Crystal, Space group, System, Functional, Remark, Result
"Al2O3 (amorphous, bare surface)", -, "Cl atom (in Cl3Zr; bonded to Zr, and to Al of the surface) of reacted ZrCl4 (split into Cl3Zr (on Al and O) and Cl (on Al)), coverage 0.90 per nm²", HSE06 ΔSCF on r2SCAN+rVV10 geometries, "not checked against measurements; one small patch, and a learned potential made the glass; other products may be lower", Cl 2p3/2 core-level shift (CLS) from the line of Cl bound to Zr in gas-phase ZrCl4 0.08 eV
cobalt metal, "Fm-3m, #225", "interstitial N-N pair, 108-site supercell, 2.61 Å apart, sharing 2 host neighbours, each N beside 6 Co", DFT (r2SCAN), -, N magnetic moment 0.03 Bohr magnetons
beta-Ga2O3, C2/m, "Cl on O's site next to Zn on Ga's site, charge +1, spin 1/2, on the Ga site with 4 O at a mean 1.84 Å and the O site with 3 Ga at a mean 1.91 Å, about C1 symmetry, nucleus: Ga with 4 O at 1.81 to 1.89 Å, 3.26 Å from the atom with the most spin", hybrid DFT (HSE06), the isotropic part lacks core polarization, ⁶⁹Ga isotropic hyperfine coupling -35.0 MHz; ⁶⁹Ga anisotropic hyperfine parameter b (A∥ = a + 2b) -0.55 MHz
clean Ge(001)-(2×1) apart from the reaction site, -, "reaction PCl2* → PCl* + Cl* (decomposition of an adsorbed fragment; the group's Cl moves to a surface Ge atom that is two bonds from its site, and its P atom bonds to a surface Ge atom that is bonded to its site) at neighbouring atoms of two dimers in one row (Ge-PCl2 and Ge-Cl), 2.56 nm² cell", transition-state theory on r2SCAN+rVV10, this method missed its lab check on barriers; a spin crossing wasn't calculated, log10 k (k in s⁻¹) at 300 °C 8.4; log10 k (k in s⁻¹) at 400 °C 9.1; log10 k (k in s⁻¹) at 500 °C 9.6
hafnium(IV) oxide, "Pca2_1, #29", "complex of a vacancy on the O sublattice and a Zr-for-Hf substitution (V_O–Zr_Hf), charge +1, spin 1/2, on the O site with 3 Hf at a mean 2.10 Å, about C1 symmetry, nucleus: O with 3 Hf at 2.05 to 2.14 Å, 3.2 Å from the atom with the most spin", hybrid DFT (HSE06), the electron may be partly the host's own, p-projected spin magnetization within the atom's PAW sphere 0.017 electrons
monoclinic P21/c ZrO2 co-doped with Sr (3.12%) and Nb (6.25%) on the cation sublattice, -, "stress-free, one quasi-random Zr29Nb2SrO64 cell", r2SCAN+rVV10, not checked against measurements, average ion-clamped dielectric constant ε_∞ 4.97
amorphous gallium-zinc oxide (2:1 Ga:Zn), -, "O atom (bonded to 1 Ga and 2 Zn; to 1 Ga and 3 Zn without the defect; 3.80 Å from the defect) at interstitial H (charge +1; as a hydroxyl; nearest metals Ga at 2.2 Å, Ga at 2.4 Å, Ga at 2.6 Å, Ga at 3.1 Å and Zn at 3.3 Å)", DFT (r2SCAN), "not checked against measurements; a learned potential made the glass; without the cell's charged background, about 0.2 eV higher per unit of positive charge; with the core hole its sign may differ", "O 1s binding energy shift without final-state effects, relative to the O average in the defect-free film 0.26 eV; initial-state O 1s core-level binding energy shift relative to the same atom in the defect-free structure -0.12 eV"
Si–Si oxidation by HO2⁻(aq) in silicon modeled as the Si(SiH3)(OH)2-SiH3 cluster, -, "1 further explicit water, etchant at 1 mol/L, multistep oxidation", DLPNO-CCSD(T)/CBS//B3LYP-D4 plus ωB97M-V/SMD solvation, "this method missed its lab check; no saddle was found, so a constrained structure stands in for it; with so few waters the separated reactants lie too high, so the etchant seems too reactive", G(TS1) − G(separated reactants) for Si–O formation at 25 °C 15.8 kJ mol⁻¹
polar orthorhombic (Pca21) HfO2 with La on 6.25% of the cation sites and compensating vacancies on 1.56% of the O sites, -, "clamped to the polar phase's (111) plane at +2% biaxial strain, in its own lowest orientation, one quasi-random Hf30La2O63 cell", DFT-PBEsol, not checked against measurements, calculated E_gap (counting any defect levels) 3.55 eV
amorphous indium-gallium oxide (2:1 In:Ga), -, "In atom (bonded to 5 O; 2.64 Å from the defect) at interstitial H (charge +1; as a hydroxyl; nearest metals In at 2.5 Å, In at 2.6 Å, In at 2.7 Å, In at 2.7 Å and Ga at 3.2 Å)", DFT (r2SCAN), "such values missed their lab check, which had only other elements; a learned potential made the glass", C_Q(¹¹⁵In) 128 MHz; quadrupolar asymmetry parameter η_Q 0.80
WO3 in non-crystalline form, -, "reaction W-O + NH3 → W-NH2 + H-O of one molecule with one W-O bond, at one 1.69 Å bond picked as typical, with the attacked W bonded to 6 O, and the leaving O to 1 W", r2SCAN+rVV10, "barely checked against measurements; a learned potential made the glass; other bonds change too; its cells are open ones, with large voids; probably about 0.2 eV too low, to judge by coupled cluster on molecules; the search is unsure in glasses with a metal; includes the molecule's move from another atom, where it may react more easily; the attacked bond doesn't fully break", barrier height from the molecule's lowest-energy configuration adjacent to the bond 2.22 eV
the reaction Ru(cymene)(tmm)* → Ru(cyclo[C(CH(CH3)2)CHCHC(CH2)CHCH])(tmm)* + H* on Ru(0001) precovered with 7.5 CO per nm², -, "1.59 nm² cell, cymene: p-cymene, tmm: trimethylenemethane", r2SCAN+rVV10//rev-vdW-DF2, the same calculation in rev-vdW-DF2 missed its lab check on clean surfaces' barriers; any barrier to entering the layer is left out, apparent activation energy relative to the gas-phase reactant -1.73 eV
clean TiN(100) slab, -, "C atom (in C3H8N; bonded to 3 H and C) of the adsorbed product of the step Zr(NEtMe)4 → Zr(NEtMe)3* + NEtMe*, coverage 0.86 per nm²", RPBE ΔSCF on r2SCAN+rVV10 geometries, not checked against measurements; the product may have lower forms; the hole is probably overscreened in this small cell, "core-level C 1s binding-energy shift (relative to C bonded to 3 H and C in gaseous Zr(NEtMe)4, after adding the adsorbate-free surface's work function) -1.62 eV"
CHC(C)CH(O)CC* dissociation into CHC(C)CHO* and C2* on Ir(100), -, -, RPBE//rev-vdW-DF2, not checked against measurements, reaction energy for separately adsorbed reactants and products -0.70 eV
amorphous In-Ga-Zn-O (In:Ga:Zn = 1:4:1), -, "Ga atom (bonded to 4 O; 3.26 Å from the defect) at interstitial H (charge +1; as a hydroxyl; nearest metals Zn at 2.4 Å, Ga at 2.6 Å, In at 2.7 Å, Ga at 2.9 Å and Ga at 3.3 Å)", LAK on r2SCAN geometries, such values missed their lab check; a learned potential made the glass, ⁷¹Ga quadrupole coupling C_Q (eQV_zz/h) -12.7 MHz
am-In2O3, -, "O atom (bonded to 4 In; 2.49 Å from the defect) at an O vacancy holding two H (charge 0; as two H on metals; the missing O was bonded to 4 In; nearest metals In at 2.0 Å, In at 2.2 Å, In at 2.3 Å, In at 2.4 Å and In at 3.3 Å)", LAK on r2SCAN geometries, such values missed their lab check; a learned potential made the glass, C_Q(¹⁷O) 1.63 MHz